First-principles data

In2SeS (Pmn2_1)
functional: PBEsol
remark: doubtful: it relaxed to a cell whose proportions differ from the given one's by over 8%
lowest zone-center optical phonon frequency (negative if imaginary): 37.93 cm-1

Nb4B2SnS (P-6m2)
functional: PBEsol
remark: without LO-TO splitting
maximum zone-center phonon frequency (no LO-TO splitting): 661 cm-1

Cs2PbBr4 (C2/m)
functional: PET-OMAD-S (machine-learned potential)
bulk elastic modulus: 16 GPa

Mo4Al3 (I4/mmm), V(Mo)[0] center (next to 5 Al and 9 Mo), 35-atom supercell, Al-rich conditions
functional: AM05
remark: doubtful: it includes the strain energy of another functional's geometry
ΔE_f: 2.03 eV

Ni2InBi (P-6m2), Sb(Bi) center (site 1 of 2), 1 in every 9 substituted
functional: SCAN+rVV10
D(E) averaged from about 0.4 eV below to about 0.4 eV above E_F: 0.612 states/eV per atom

CaMg6Y2 (P6/mmm), (11-20) surface, 13.5 Å thin film
functional: r²SCAN
D(E) averaged from about 0.2 eV below to about 0.2 eV above E_F: 1.026 states/eV per atom

ThIrBi (F-43m)
functional: PBEsol
E_form: -0.71 eV per atom

PtSeTe (C2/m), (010) surface, 6.0 Å thin film
functional: PBEsol
WF: 5.19 eV

RbCrCl3 (C2/c), V(Cl)[0] center (site 3 of 3), supercell of 40 atoms
functional: r2SCAN+rVV10
remark: not the ground state
total magnetization of the cell: 33 Bohr magnetons
maximum local spin moment: 3.915 Bohr magnetons

RhAuIn4 (P4/mmm), (101) surface, 7.4 Å film
functional: BLYP
WF: 3.57 eV

Hf3Zr2S9Se (P3m1)
functional: r2SCAN+D3(BJ)
unit cell dimension a: 3.658 Å
cell parameter along the c axis: 29.47 Å

ZrPbO4 (I4_1md)
functional: r2SCAN+rVV10
CBM effective mass: 0.29 m_e